Computed values

At the r²SCAN level, RaAl2As2O7 (R32) shows an effective mass of holes in the a–b plane of 8.7 m_e and a hole effective mass along c of 3.4 m_e.

According to r²SCAN, Sc6Au5Ga (Cmmm) has an ε2^inter(3 eV) of 9.4 and an ε2^inter(5 eV) of 8.2.

At the r²SCAN level, SrPd5Sb2 (Immm) shows a density of states at the Fermi energy including spin-orbit interaction of 0.52 per eV per atom.

According to r²SCAN, LuZn2 (Imma) (remark: metallic, and in good metals electrons carry most of the heat) has a K/μ of 1.53, a longitudinal speed of sound of 4.09 km/s, a transverse sound velocity of 2.42 km/s, an average sound velocity of 2.68 km/s, a Debye characteristic temperature of 301 K and a κL,min of 0.71 W m-1 K-1.

At the r²SCAN level, RbCuRuF6 (C2/c) shows a calculated band gap of 0.4 eV.

According to r²SCAN, Li2HfZrIr2Ge2 (P-4m2) has a 5d-projected electron count per Hf site in the occupied bands of 3.2, an occupied Hf 5d band center relative to the valence band maximum of -2.36 eV, a 4d-projected electron count per Zr site in the occupied bands of 3.2, an occupied Zr 4d band center relative to the valence band maximum of -2.22 eV, a 5d-projected electron count per Ir site in the occupied bands of 8.0 and an occupied Ir 5d band center relative to the valence band maximum of -2.89 eV.

According to r²SCAN, La12Ni6In (Im-3) (remark: metallic, and in good metals electrons carry most of the heat) has a K/μ of 3.24, a longitudinal speed of sound of 2.96 km/s, a transverse sound velocity of 1.38 km/s, an average sound velocity of 1.56 km/s, a Debye characteristic temperature of 152 K and a κL,min of 0.34 W m-1 K-1.

At the r²SCAN+rVV10 level, Rb3SF (P4/mbm) shows an in-plane (ab) electron effective mass of 0.34 m_e and an effective electron mass in the c direction of 0.33 m_e.